Computed values

At the DFT-PBEsol level, a monoclinic calcium hafnium sulfide CaHf$_3$S$_6$(131) slab [C2/m] shows a specific surface energy of 0.53 J m⁻².
According to linear response in r2SCAN, ScNb4B6P2 [P-6m2] (spin-orbit: if heavy) has an electron-phonon interaction constant λ of 0.28.
According to r2SCAN+rVV10, hexagonal bismuth tin sulfide Bi$_2$SnS$_4$ [P6$_3$mc] has a modulus of elasticity in shear of 22 GPa and a Young's modulus of 55 GPa.
According to ensemble Monte Carlo (on r2SCAN's valleys corrected by HSE06), Li2Cd5SiTe8 [I-4m2] (bands: hse06, direction: fastest, kelvin: 300, field: 100, length: 50) has an electron drift mobility in the field direction from Monte Carlo simulation of 330 cm² V⁻¹ s⁻¹.
At the DFT-HSE06 level, rhombohedral lead zirconium oxide PbZrO$_3$ [R3m] shows an E$_{form}$ of -2.54 eV per atom.
According to r2SCAN linear response, cubic Fe$_8$Co$_7$Ni intermetallic [Pm$\bar{3}$m] (transition: Curie) has a linear-response mean-field estimate of the Curie point of 2953 K, a linear-response Curie–Weiss temperature Θ$_{CW}$ of 2458 K and a width of the magnon spectrum calculated by linear response of 1400 meV.
According to DFT-r2SCAN, rhombohedral magnesium aluminum arsenide MgAl$_2$As$_2$ [R$\bar{3}$m] has a computed energy gap of 0.06 eV.
According to r2SCAN with spin-orbit coupling, Ta4C3SCl [R3m] has a mean spin-splitting energy ⟨ΔE⟩ at E$_F$ (r²SCAN) of 110 meV.
At the Boltzmann equation in PET-OMat, on a structure that the potential relaxed and DFT didn't level, tetragonal copper hafnium oxide Cu$_2$HfO$_4$ [I4$_1$/a] (temperature: 300) (remark: without scattering by spins) shows a MLIP-based phonon thermal conductivity in the b direction at room temperature from Boltzmann transport theory of 9.47 W/mK and a MLIP-based BTE lattice thermal conductivity along c at room temperature of 7.32 W/mK.
According to r2SCAN+rVV10, rhombohedral potassium osmium oxide KOsO$_3$ [R$\bar{3}$] has a mass density of 6.30 g/cm³, a formation energy ΔE$_{cp}$ relative to the most competing phases of 88 meV per atom and a cohesive energy (E$_{coh}$) of 5.04 eV per atom.
According to DFT-r2SCAN, LiGa3 [P42/mnm] has an intermediate-to-maximum principal plasma frequency ratio of 0.99, a flat-surface absorptance averaged over the solar spectrum of 16 %, a visible light transmission (VLT) at 10 nm film thickness of 14 %, a negative of the ratio of the real to the imaginary part of the permittivity at 532 nm of 1.49, a reflectance (532 nm) of 81 % and a reflectivity difference ΔR between polarisations at λ = 532 nm of 8 points.
At the r2SCAN+rVV10 level, rhombohedral lithium magnesium selenide Li$_2$MgSe$_2$ [R3m] shows a modulus of elasticity in shear of 16 GPa and a Young's modulus of 41.7 GPa.
At the DFT-HSE06 level, monoclinic NaCaPbInSe$_4$ [C2/c] shows a computed direct band gap of 0.89 eV.
According to r2SCAN+rVV10, trigonal calcium scandium sulfide Ca$_2$Sc$_6$S$_9$ [P$\bar{3}$1m] has an average volume per atom of 19.8 Å³ per atom.
At the r2SCAN+rVV10 level, a cubic lithium magnesium copper germanide Li$_7$MgCu$_4$Ge$_4$(110) slab [P$\bar{4}$3m] shows a specific surface energy of 1.10 J m⁻².
At the r2SCAN+rVV10 level, a monoclinic Sc$_4$Se$_3$S$_2$(101) slab [C2/m] shows an electron work function of 3.64 eV.
According to r2SCAN+rVV10, an orthorhombic potassium thallium telluride KTlTe(001) slab [Pnma] has an ionisation energy of 4.07 eV.
At the AMSET without the carriers' screening of phonons (r2SCAN's bands fitted to HSE06's, with spin-orbit coupling) level, orthorhombic cesium aluminum antimonide CsAlSb$_4$ [Pnma] (temperature: 600, bands: hse06, carriers: electrons, doping: 19) shows a relative contribution of polar optical phonons to electron scattering in the pure crystal at 600 K of 82 %, an inverse electron lifetime due to polar phonons in the impurity-free crystal at 600 K of 36.2 per ps, an electron conductivity σ$_n$ at 600 K (10¹⁹ electrons/cm³, AMSET) of 195 S/cm and an n-type Seebeck coefficient S (10¹⁹ cm⁻³, 600 K, AMSET) of -255 uV/K.
At the DFT-HSE06 level, cubic hafnium arsenide Hf$_3$As$_4$ [I$\bar{4}$3d] shows a total magnetic moment per atom of 0.00 μ_B/atom.
According to DFT-HSE06, orthorhombic hafnium zirconium tantalum oxide Hf$_4$Zr$_2$Ta$_6$O$_{27}$ [Amm2] has a total magnetic moment per atom of 0.00 μ_B/atom.
According to r2SCAN with independent particles and HSE06's gap, rhombohedral iridium aluminum silicide IrAlSi$_6$ [R$\bar{3}$] (gap: HSE06, wavelength: 633, thickness: 500) has a spread of the absorption onset energy E$_{onset}$ between polarisations of 0.08 eV, an α at λ = 633 nm of 8.52 per μm, a theoretical maximum solar cell efficiency for a film 500 nm thick of 15.7 % and an ε$_∞$ (IPA) of 20.41.
According to DFT-r2SCAN, a tetragonal Cu$_2$AlBSe$_4$(102) slab [I$\bar{4}$] has a specific surface energy of 0.45 J m⁻².
According to DFT-r2SCAN, hexagonal ZrRhIn intermetallic [P$\bar{6}$2m] has a K$_0$ of 134 GPa.
According to r2SCAN, harmonic, marcasite LiO2 [Pnnm] has a lowest optical phonon frequency ω$_{opt}$(Γ) in r2SCAN (< 0 if imaginary) of 158 1/cm, a r2SCAN wavenumber of the highest optical mode at Γ excluding the non-analytical term of 1247 1/cm, a min. cell-doubling phonon freq. (r2SCAN, imaginary as negative) of 103 1/cm, a most negative vibrational frequency with the r2SCAN meta-GGA (0 if all frequencies are real) of 0 1/cm, a maximum phonon wavenumber at the r2SCAN level of 1247 1/cm and a mode-averaged phonon frequency ω$_{avg}$ from the r2SCAN meta-GGA of 391 1/cm.